Calculated properties

compound	symmetry	case	measured	theory	remark	result
Ga2In2PSb3	Cm, No. 8	pressure: 4.5 GPa	-	SevenNet-l3i5 (machine-learned potential)	without LO-TO splitting	top optical phonon 358 cm⁻¹
Hg4Se3Te	R3m, No. 160	-	-	PET-OMat-S (machine-learned potential)	-	shear modulus (Hill average) 14.02 GPa; Young's modulus (Hill average) 37.48 GPa; elastic constant C11 61.98 GPa; elastic constant C12 28.07 GPa; elastic constant C13 24.28 GPa; elastic constant C33 66.36 GPa
Cu4AgNb	F-43m, No. 216	-	-	optPBE-vdW	-	density of states within about 0.2 eV of the Fermi level 0.557 states/eV per atom
Ni2GeO4 (nickel germanate)	Fd-3m, No. 227	-	ordered moment = 2.2 μB (spinel, for Ni, neutron diffraction)	mTASK	-	largest spin moment on one atom 1.724 μB
ZnAg3	I4/mmm, No. 139	-	-	r2SCAN meta-GGA	without LO-TO splitting	top optical phonon 168 cm⁻¹
Zn2AuHf	Immm, No. 71	-	-	SOGGA	-	density of states within about 0.4 eV of the Fermi level 0.471 states/eV per atom
MgKTeI	P3m1, No. 156	-	-	r2SCAN meta-GGA	-	lowest optical phonon at the zone centre (negative if imaginary) 42.57 cm⁻¹; mean lattice thermal conductivity at 300 K 1.496 W/(m K); lattice thermal conductivity across the c axis at 300 K 1.669 W/(m K); lattice thermal conductivity along the c axis at 300 K 1.148 W/(m K); mean lattice thermal conductivity at 300 K with a single isotope of each element 1.516 W/(m K)
Ni2Pt	Cmcm, No. 63	-	-	HSE06 hybrid DFT	-	volume 12.9 Å³ per atom